First-principles data

| Compound | System | Theory | Remark | Result |
|---|---|---|---|---|
| gaseous CoCl2(NCMe) | name: (acetonitrile)dichlorocobalt | G0W0@ωB97X-D3(BJ)//ωB97X-D3(BJ) | not checked against measurements | binding energy of occupied level 25, counted from the highest, with levels of like energy grouped 26.5 eV; binding energy of occupied level 26, counted from the highest, with levels of like energy grouped 30.7 eV |
| gaseous Mo(Me-amd)2 | name: bis(N,N'-dimethylacetamidinato)molybdenum | G0W0@ωB97X-D3(BJ)//ωB97X-D3(BJ) | not checked against measurements | binding energy of occupied level 25, counted from the highest, with levels of like energy grouped 22.6 eV; binding energy of occupied level 26, counted from the highest, with levels of like energy grouped 23.4 eV; binding energy of occupied level 27, counted from the highest, with levels of like energy grouped 26.1 eV; binding energy of occupied level 28, counted from the highest, with levels of like energy grouped 28.5 eV |
| gaseous Rh(acac)(CO) | name: (acetylacetonato)(carbonyl)rhodium | G0W0@ωB97X-D3(BJ)//ωB97X-D3(BJ) | not checked against measurements | binding energy of occupied level 25, counted from the highest, with levels of like energy grouped 34.3 eV |
| gaseous Si(NMe2)2(OiPr) | name: bis(dimethylamido)(isopropoxo)silicon | G0W0@ωB97X-D3(BJ)//ωB97X-D3(BJ) | not checked against measurements | binding energy of occupied level 25, counted from the highest, with levels of like energy grouped 27.5 eV; binding energy of occupied level 26, counted from the highest, with levels of like energy grouped 30.6 eV |
| gaseous Co(MeCp)H | name: hydrido(methylcyclopentadienyl)cobalt | G0W0@ωB97X-D3(BJ)//ωB97X-D3(BJ) | not checked against measurements | binding energy of occupied level 25, counted from the highest, with levels of like energy grouped 17.0 eV; binding energy of occupied level 26, counted from the highest, with levels of like energy grouped 17.9 eV; binding energy of occupied level 27, counted from the highest, with levels of like energy grouped 18.3 eV; binding energy of occupied level 28, counted from the highest, with levels of like energy grouped 21.6 eV; binding energy of occupied level 29, counted from the highest, with levels of like energy grouped 22.7 eV; binding energy of occupied level 30, counted from the highest, with levels of like energy grouped 24.0 eV |